DFT results

monoclinic aluminum bismuth oxide (AlBiO2) (No. 12)
functional: SCAN+rVV10
DOS within ~0.4 eV of EF: 0.134 states/eV per atom

orthorhombic V2Ru2Pt3Au intermetallic (No. 69)
functional: r2SCAN meta-GGA
remark: doubtful
DOS within ~0.4 eV of EF: 0.821 states/eV per atom
spin polarization near the Fermi level: 44.21 %
largest normal-mode wavenumber at the simulation cell's Brillouin-zone center: 237.5 1/cm
max. atomic spin moment ms: 1.413 μB

tetragonal chromium tungsten antimonide (CrWSb4) (No. 97)
functional: HSE06 hybrid DFT
DOS within ~0.4 eV of EF: 0.454 states/eV per atom
spin polarization near the Fermi level: 7.33 %
max. atomic spin moment ms: 3.684 μB
CrSb2–WSb2 mixing energy (I4/mcm endmembers as reference): -9.707 meV per atom

HfZrAl (Pm)
functional: HSE06 hybrid DFT
DOS within ~0.4 eV of EF: 0.470 states/eV per atom
largest normal-mode wavenumber at the simulation cell's Brillouin-zone center: 340.5 1/cm

orthorhombic cesium cadmium mercury bromide (Cs4CdHgBr2) (No. 38)
functional: r²SCAN+SOC
DOS within ~0.4 eV of EF: 0.396 states/eV per atom
Cs2HgBr–Cs2CdBr mixing energy (Cmcm endmembers as reference): -4.429 meV per atom

Sn3Ge5 (P-43m)
functional: HSE06 hybrid DFT
DOS within ~0.4 eV of EF: 0.048 states/eV per atom
ΔH_mix from the Fd-3m end members Ge and Sn: 47.21 meV per atom

rhombohedral Re4S4Te3Se (No. 160)
functional: DFT-LDA
DOS within ~0.4 eV of EF: 0.203 states/eV per atom

monoclinic lanthanum silver fluoride (La2AgF8) (No. 12)
functional: HSE12
DOS within ~0.4 eV of EF: 0.236 states/eV per atom